Simulation summary

compound	symmetry	case	functional	remark	result
RhCu2Mg3	P4/mmm, no. 123	-	r2SCAN	-	lowest optical phonon frequency at Γ (imaginary shown as negative) 106.8 cm⁻¹
ScCuSe2	C2/m, no. 12	-	LDA	doubtful: it includes the strain energy of another functional's geometry	formation enthalpy -1.12 eV atom⁻¹
BaRh2Ge2	I4/mmm, no. 139	-	PBEsol	-	density of states N(E) averaged over approximately EF ± 0.2 eV 0.291 states/eV per atom; free-carrier plasma energy averaged over all directions 3.336 eV; basal-plane Drude plasma energy ħω_p 2.846 eV; ħω_p,c 4.145 eV; (ρλ)_avg over directions 27.30 10⁻¹⁶ Ω m²; basal-plane ρλ 31.95 10⁻¹⁶ Ω m²
PdNi5	Cmmm, no. 65	-	r2SCAN	-	magnetic moment 0.69 μB/atom
SrTi2N3	Immm, no. 71	-	PBEsol	-	cell volume per atom 12.2 Å³ per atom
Zr2VC3	Immm, no. 71	-	PBEsol	-	lowest optical phonon frequency at Γ (imaginary shown as negative) 154.0 cm⁻¹; electron-phonon coupling strength λ 1.233; electronic MFP λe (T = 300 K) 1.814 nm
Zr2N2O	I4/mmm, no. 139	-	r2SCAN	doubtful	hole conductivity effective mass (directional harmonic mean) 0.753 mₑ
NaLiAu2Pb2Te4	P2	-	PBEsol	-	formation enthalpy -0.40 eV atom⁻¹
SnGeSi2O8	P2/m, no. 10	-	HSE06	-	computed band gap 4.53 eV
PbClI	P3m1, no. 156	fixed CaClI cell	r2SCANh	-	computed smallest direct gap 3.485 eV
Ti5WIn2	I4/mmm, no. 139	-	vdW-DF3-opt1	-	formation enthalpy -0.17 eV atom⁻¹
Cd2MgZn3Te6	P1, no. 1	-	GW (G0W0@r2SCAN)	-	computed band gap 2.29 eV
FrPtF6	R-3m, no. 166	(0001) in-plane biaxial strain of +2%	HSE06	doubtful: the cell isn't fully relaxed	lowest optical phonon frequency at Γ (imaginary shown as negative) 34.56 cm⁻¹
NbRh	P2/m, no. 10	-	PBEsol	-	formation enthalpy -0.41 eV atom⁻¹
Ta3Pd2	I4/mmm, no. 139	(001) in-plane biaxial strain of +2%	r2SCAN-L	-	density of states N(E) averaged over approximately EF ± 0.2 eV 0.766 states/eV per atom; avg. in-plane stress (+ = tension) 5.206 GPa
Hf2Ti3VIn2C2	Fmmm, no. 69	-	PBEsol	-	compression modulus 162 GPa